First-principles data

hybrid DFT (HSE06) predicts that In on Hf's site next to Ti on Hf's site in monoclinic HfO2 in P21/c (remark: the host may rearrange around In_Hf–Ti_Hf(+1); the host may rearrange around In_Hf(+1)) has a binding energy (In_Hf[1+] + Ti_Hf[0] → (In_Hf-Ti_Hf)[1+], > 0 is attractive) of 0.25 eV.
hybrid DFT (HSE06) predicts that the Al_Zr–Ca_Zr center in m-zirconium oxide has a binding energy (Al_Zr[1-] + Ca_Zr[2-] → (Al_Zr-Ca_Zr)[3-], > 0 is attractive) of 0.02 eV.
hybrid DFT (HSE06) gives interstitial H next to interstitial O in diamond cubic Si in Fd-3m a binding energy (Hᵢ[1+] + Oᵢ[0] → (Hᵢ-Oᵢ)[1+], > 0 is attractive) of 0.32 eV and a binding energy (Hᵢ[1-] + Oᵢ[0] → (Hᵢ-Oᵢ)[1-], > 0 is attractive) of 0.49 eV.
PBE0 predicts that the Si_N–Ti_Si center in beta-trisilicon tetranitride in P6₃/m (remark: some electrons of Si_N–Ti_Si(-3) may be the host's own) has a binding energy (Si_N[1-] + Ti_Si[2-] → (Si_N-Ti_Si)[3-], > 0 is attractive) of -0.34 eV.